- monoclinic Sn4Si7Ge in No. 8: PET-MAD-S 1.6 (machine-learned potential) longitudinal speed of sound in a polycrystal 5.223 km/s, transverse speed of sound in a polycrystal 2.955 km/s, elastic Debye temperature 334.9 K
- Li8SeS3 in Pm-3m: PBEsol longitudinal speed of sound in a polycrystal 6.361 km/s, transverse speed of sound in a polycrystal 3.945 km/s, elastic Debye temperature 517.5 K
- zinc-blende GaAs in No. 216: PBEsol longitudinal speed of sound in a polycrystal 4.892 km/s, transverse speed of sound in a polycrystal 2.855 km/s, elastic Debye temperature 333.2 K [measured: longitudinal speed of sound = 5.2 km/s (293 K), transverse speed of sound = 3.35 km/s (300 K), Debye temperature = 344 K (zincblende, 300 K)]
- Ge-I: PBE (remark: doubtful: the k-mesh, or the interpolation on it, may be too coarse) longitudinal speed of sound in a polycrystal 4.762 km/s, transverse speed of sound in a polycrystal 2.796 km/s, elastic Debye temperature 320.0 K [measured: longitudinal speed of sound = 5400 m/s (low frequency), transverse speed of sound = 3.2 km/s (cubic), Debye temperature = 378 K (diamond, 0 K)]
- rhombohedral InAlGa2S6 in No. 146: PBEsol longitudinal speed of sound in a polycrystal 5.721 km/s, transverse speed of sound in a polycrystal 2.866 km/s, elastic Debye temperature 360.9 K
- trigonal Al3Ga3As2PSb3 in No. 157: PET-MAD-S 1.6+D3(BJ) (machine-learned potential) longitudinal speed of sound in a polycrystal 4.874 km/s, transverse speed of sound in a polycrystal 2.742 km/s, elastic Debye temperature 310.6 K
- Si-I: PBEsol longitudinal speed of sound in a polycrystal 8.702 km/s, transverse speed of sound in a polycrystal 5.150 km/s, elastic Debye temperature 624.9 K [measured: longitudinal speed of sound = 8490 m/s (typical value), transverse speed of sound = 5845 m/s, or 5.845 km/s (diamond, 298 K), Debye temperature = 650 K (diamond)]
- triclinic Ga3AlIn8P12 in No. 1: PET-OMAD-S (machine-learned potential) longitudinal speed of sound in a polycrystal 5.030 km/s, transverse speed of sound in a polycrystal 2.722 km/s, elastic Debye temperature 315.5 K
- monoclinic GaIn5Sb3As3 in No. 8: SevenNet-l3i5+D3(BJ) (machine-learned potential) longitudinal speed of sound in a polycrystal 3.522 km/s, transverse speed of sound in a polycrystal 1.705 km/s, elastic Debye temperature 182.4 K
- In3Al3SbP2As3 in P31m: r²SCAN longitudinal speed of sound in a polycrystal 5.015 km/s, transverse speed of sound in a polycrystal 2.790 km/s, elastic Debye temperature 313.7 K
- Sr4Se3S in Pm-3m: PBE longitudinal speed of sound in a polycrystal 4.371 km/s, transverse speed of sound in a polycrystal 2.590 km/s, elastic Debye temperature 273.5 K
- rhombohedral Ga3InSbP3 in No. 160: GFN1-xTB (tight binding) longitudinal speed of sound in a polycrystal 4.840 km/s, transverse speed of sound in a polycrystal 2.495 km/s, elastic Debye temperature 286.7 K
- zinc-blende InSb in F-43m: PET-OMAD-S+D3(BJ) (machine-learned potential) longitudinal speed of sound in a polycrystal 3.316 km/s, transverse speed of sound in a polycrystal 1.873 km/s, elastic Debye temperature 192.7 K [measured: longitudinal speed of sound = 3.7 km/s, transverse speed of sound = 1.91 km/s (293 K), Debye temperature = 202 K]
- monoclinic AlGa4As2P2Sb in No. 8: SevenNet-l3i5 (machine-learned potential) longitudinal speed of sound in a polycrystal 4.880 km/s, transverse speed of sound in a polycrystal 2.699 km/s, elastic Debye temperature 312.4 K
- cubic InAgK2Cl6 in No. 225: LDA longitudinal speed of sound in a polycrystal 3.906 km/s, transverse speed of sound in a polycrystal 1.556 km/s, elastic Debye temperature 176.8 K
- In3Al2GaSb6 in C2: PET-OMAD-S (machine-learned potential) longitudinal speed of sound in a polycrystal 3.810 km/s, transverse speed of sound in a polycrystal 2.116 km/s, elastic Debye temperature 221.8 K